Computed values

crystal  space group  system  method  remark  result
TiHfSSe$_3$  -  neutral Ti antisite on the Hf site in a sheet, 36-atom supercell, referenced to the pure elements  DFT-PBEsol  -  energy of formation 0.55 eV
Al$_4$MoTi  I-4m2  Mn substitutional on Mo, 1-in-4 replacement  HISS  doubtful: the cell isn't fully relaxed  density of states within about 0.4 eV of the Fermi energy 0.341 states/eV per atom; spin polarization near the Fermi level -0.50 %; net spin magnetization integrated over the cell 4.198 Bohr magnetons; maximum local spin moment 4.066 Bohr magnetons
HfSn2GeO8  Immm  neutral Ge-on-Sn antisite, 24-atom cell, from the pure elements  DFT-HSE06  doubtful: it includes the strain energy of another functional's geometry  energy of formation 0.57 eV
Cu5P2  Ibam  (010) surface, 11.1 Å film  DFT-PBEsol  -  density of states within about 0.2 eV of the Fermi energy 0.309 states/eV per atom
Ti2Nb2CN3  C2/m  (010) surface, 7.6 Å film  DFT-r2SCAN  -  γ$_{surf}$ 2.94 J/m^2
rock salt GaN  Fm-3m  Au substitutional on Ga, 1-in-16 replacement  DFT-r2SCAN  -  avg. dopant–NN distance (6 neighbors) 2.221 Å; volumetric strain based on volume per atom 3.190 %
RuRh4  R-3m  -  DFT-r2SCAN  -  density of states within about 0.2 eV of the Fermi energy 1.152 states/eV per atom
AlIn$_5$P$_4$Sb$_2$  Pmm2  -  DFT-r2SCAN  -  a 4.264 Å; cell parameter along the b axis 12.87 Å; lattice parameter c 6.048 Å
Sn$_2$HfS$_3$Se$_3$  R3  free-standing 2D crystal, number of layers: 3  rVV10  doubtful: the gap is so narrow that the bands may be crossed or inverted  calculated min. direct gap 0.446 eV
OsCrKO$_6$  P312  -  MACE-MPA-0 (machine-learned potential)  not the ground state  c$_{44}$ 9.55 GPa; Voigt-Reuss-Hill Poisson ratio ν$_{VRH}$ 0.322; longitudinal acoustic velocity (polycrystalline average) 4.011 km/s; S-wave velocity of the polycrystalline material 2.055 km/s; Debye temperature from elastic constants 273.6 K
BaScCuTe3  Cmcm  La substituting for Ba, 1 in 6  MACE-MPA-0 (machine-learned potential)  -  substitutional energy 0.44 eV
Zn$_3$AuRhIrZr$_3$  P3  Al substitutional on Zn, 1-in-9 replacement  PET-OMat-S (machine-learned potential)  -  substitutional energy -0.53 eV
Ni$_5$Pt$_4$Fe$_4$  P-1  Ga substitutional on Ni (next to 4 Fe and 8 Ni), 1-in-10 replacement  vdW-DF2  doubtful: it includes the strain energy of another functional's geometry  substitutional energy 0.01 eV
ZnSr$_2$SbP  Ima2  -  AM05  -  CBM effective mass 0.71 m0
PbSn$_4$Ge$_3$Se$_2$Te$_6$  Pm  -  PET-MAD-S 1.6 (machine-learned potential)  -  bulk modulus K 29 GPa
Zn$_2$Cd$_3$S$_4$Te  C2  In substitutional on Cd (site 1 of 3), 1-in-9 replacement  DFT-r2SCAN  -  a 5.831 Å; cell parameter along the b axis 29.34 Å; lattice parameter c 4.083 Å; volumetric strain based on volume per atom 1.074 %
Ge$_{10}$Si$_5$C  Pm  -  GFN1-xTB (tight binding)  -  density of states within about 0.4 eV of the Fermi energy 0.124 states/eV per atom
Mo$_2$S$_2$SeTe  -  Br substitutional on Se in a sheet, 1-in-6 replacement  DFT-PBEsol  doubtful: the moment doesn't fit the electron count, so bands are partly filled on this k-mesh  net spin magnetization integrated over the cell 0.570 Bohr magnetons; maximum local spin moment 0.126 Bohr magnetons
HfTiNi2  P21/m  (010) surface, 7.9 Å film  HISS  doubtful: it includes the strain energy of another functional's geometry  γ$_{surf}$ 2.31 J/m^2
InFeB2O6  R-3  Al substituting for In, 1 in 4  r²SCAN+rVV10  not the ground state  substitutional energy -2.78 eV
CoFeSi  Pnma  (010)-oriented surface, d$_{slab}$ = 3.7 Å  DFT-r2SCAN  -  calculated energy band gap 0.00 eV
AlIn$_4$P$_4$As  I-4m2  Zn substitutional on Al, 1-in-5 replacement  DFT-r2SCAN  -  substitutional energy 1.41 eV
PaCl$_4$  I4$_1$/amd  (001)-oriented surface, d$_{slab}$ = 7.5 Å  DFT-r2SCAN  -  electron affinity 4.99 eV
BaPt$_2$GeBi  P2$_1$/m  (010)-oriented surface, d$_{slab}$ = 9.3 Å  DFT-HSE06  -  density of states within about 0.2 eV of the Fermi energy 0.374 states/eV per atom
CoPTe  P2$_1$/c  (010)-oriented surface, d$_{slab}$ = 11.5 Å  DFT (LDA)  -  calculated energy band gap 0.00 eV
In$_2$CaGe$_2$  P-3m1  Na substitutional on Ca, 1-in-6 replacement  TM  doubtful: it includes the strain energy of another functional's geometry  substitutional energy 1.42 eV
WTi$_6$O$_{12}$  R-3  (10-11)-oriented surface, d$_{slab}$ = 11.3 Å  DFT-PBEsol  -  maximum local spin moment 0.335 Bohr magnetons
Fe2CoNi2  R-3m  (10-11) surface, 6.4 Å film  DFT-PBEsol  -  net magnetic moment μ 1.67 μB/atom
gahnite (Al$_2$ZnO$_4$)  -  Ag substitutional on Al, 6.25% Ag-doped  DSH  -  calculated HOMO-LUMO gap 4.625 eV; net spin magnetization integrated over the cell 2 Bohr magnetons; maximum local spin moment 0.877 Bohr magnetons
Fe$_4$Mn  R-3m  (0001)-oriented surface, d$_{slab}$ = 4.0 Å  WC  doubtful: it includes the strain energy of another functional's geometry  γ$_{surf}$ 3.40 J/m^2
Sr2PdAuIn4  Amm2  (010) surface, 9.1 Å film  DFT-r2SCAN  -  γ$_{surf}$ 0.88 J/m^2
Al$_6$Ag$_4$Ca  P-6m2  Pd substitutional on Ag (9-fold site), 1-in-12 replacement  DFT-HSE06  -  density of states within about 0.4 eV of the Fermi energy 0.250 states/eV per atom